Computed values

Crystal & Symmetry & Case & Theory & Remark & Result & expt. \\
\hline
Ca$_{2}$YCu$_{2}$ & P4/mbm & - & r²SCAN & - & lattice constant a 7.466 Å; lattice parameter c 4.491 Å & - \\
ZrMoZn$_{4}$ & F-43m & neutral Zn-on-Zr antisite, periodic cell with 24 atoms & r²SCAN & - & average outward breathing displacement of the defect's nearest neighbours -0.015 Å; largest host-atom relaxation distance 0.027 Å & - \\
InGaAlAs3 & P3m1 & - & r²SCAN & - & hole effective mass m$_{h}$* harmonically averaged over directions 0.141 m_0 & - \\
CuSi$_{2}$P$_{3}$ & Cm & - & r²SCAN & - & volume per atom 17.9 Å³/atom & - \\
wurtzite-derived MgGeN$_{2}$ & - & Cd substituting for Ge, on 1 of 8 sublattice sites & TM & - & net spin magnetization integrated over the cell 2 μ_B; maximum site-projected spin moment 0.360 μ_B & - \\
MgBe$_{2}$P$_{2}$ & P-3m1 & (10-11) slab, 14.0 Å thick film & HSE & - & average distance from each atom to its closest neighbor 2.258 Å; vertical distance between the film's topmost and bottommost nuclei 12.08 Å; shortest interatomic distance d$_{min}$ 2.082 Å & - \\
La$_{3}$Ru & Pnma & Fe substituting for Ru, on 1 of 8 sublattice sites & r²SCAN & - & lattice constant a 7.226 Å; b 10.03 Å; lattice parameter c 6.844 Å; average distance from the dopant site to its 6 nearest neighbors 2.895 Å; ΔV/V (per-atom volumes) -0.566 % & - \\
CaCuO2 & P4/mmm & Ta substituting for Ca, 1 in 8 & GGA-PBEsol & - & electronic density of states near the Fermi level (within about 0.4 eV) 0.201 states/eV per atom & - \\
Sc5FeZn4 & P4/mmm & (110) surface, 4.6 Å film & GGA-PBEsol & - & vacuum work function 3.36 eV & - \\
Sc$_{4}$HfTiO$_{10}$ & Cm & neutral Sc vacancy (site 3 of 4), vs. pure elements, 48 atoms/cell & MACE-MPA-0 (machine-learned potential) & - & E$_{form}$ 12.10 eV & - \\
Sn$_{2}$TeSe & P4/mmm & - & r²SCAN & - & Γ-point frequency of the computational cell's topmost phonon branch 91.64 cm⁻¹ & - \\
delafossite AgAlO$_{2}$ & R-3m & - & HSE & - & lattice constant a 2.888 Å; lattice parameter c 18.33 Å & a = 2.89, c = 18.27 Å \\
Cd2SnO4 & C2/m & - & HSE & - & lattice constant a 11.25 Å; b 3.283 Å; lattice parameter c 5.685 Å; ρ$_{calc}$ 7.086 g/cc; average distance from each atom to its closest neighbor 2.079 Å; cell angle beta (conventional cell) 114.5 ° & - \\
HfTi$_{2}$N$_{3}$ & P4/nmm & - & MS1 & - & electronic density of states near the Fermi level (within about 0.4 eV) 0.375 states/eV per atom & - \\
YVO$_{3}$ & Pnma & (100) slab, 11.2 Å thick film & HSE & - & maximum site-projected spin moment 1.621 μ_B & - \\
Ti$_{3}$Ir$_{2}$Zn$_{3}$ & P-62m & - & r²SCAN & - & volume per atom 15.6 Å³/atom & - \\
InGa$_{2}$As$_{2}$Sb & Imm2 & (100) slab, 6.3 Å thick film & r²SCAN & - & conduction band minimum below the vacuum level 4.52 eV & - \\
Sc3Zn4Si2 & P-62m & - & HSE & - & ΔH$_{f}$ -0.60 eV per atom & - \\
NiAg$_{2}$Al$_{4}$ & I4mm & (100) slab, 5.7 Å thick film & r²SCAN & doubtful: the cells may differ in a second way, such as a distortion that only some of them made, so their differences needn't come from the stated change & vacuum work function 4.29 eV & - \\
YCu4P2 & P42/mnm & - & r²SCAN+SOC & - & electronic density of states near the Fermi level (within about 0.4 eV) 0.263 states/eV per atom & - \\
Mg$_{2}$Cd$_{3}$Se$_{3}$Te$_{2}$ & Cm & neutral Cd-on-Te antisite (next to 1 Cd and 3 Mg), vs. pure elements, 30 atoms/cell & r²SCAN & - & E$_{form}$ 4.22 eV & - \\
CaY$_{2}$As$_{2}$ & P4/mbm & (100) slab, 3.9 Å thick film & r²SCAN+D3(BJ) & - & electronic density of states near the Fermi level (within about 0.2 eV) 1.258 states/eV per atom & - \\
Fr2PdBr6 & Fm-3m & - & PET-MAD-S 1.6+D3(BJ) (machine-learned potential) & - & volume per atom 33.5 Å³/atom & - \\
LaCuZnGa$_{2}$ & I-4m2 & - & GGA-PBEsol & without LO-TO splitting & highest-frequency Γ mode without LO–TO splitting 215 cm⁻¹ & - \\